At the HSE level, a complex of germanium incorporated on the zirconium sublattice and niobium incorporated on the zirconium sublattice (Ge_Zr–Nb_Zr) in monoclinic zirconia shows a net spin moment (charge +2) of 1 μB, a net spin moment (charge +1) of 0 μB, a net spin moment (charge -1) of 0 μB, a net spin moment (charge -2) of 1 μB and a net spin moment (charge -3) of 2 μB.
According to HSE, a vacancy of O next to interstitial H in HfO2 (space group Pca21) (remark: the atom fills the vacancy) has a net spin moment (charge +1) of 0 μB.
According to HSE, a complex of chlorine incorporated on the oxygen sublattice and nitrogen incorporated on the oxygen sublattice (Cl_O–N_O) in α-alumina (remark: Cl_O–N_O(+4) may not be converged; the host may rearrange around Cl_O–N_O(+4)) has a net spin moment (charge +4) of 0 μB.